Computed values

Crystal & Symmetry & Functional & Ba local moment [Bohr magnetons] & Pd local moment [Bohr magnetons] \\
\hline
BaMg$_3$Pd & Pm-3m, cubic & r2SCAN meta-GGA & 0.14 & 0.08 \\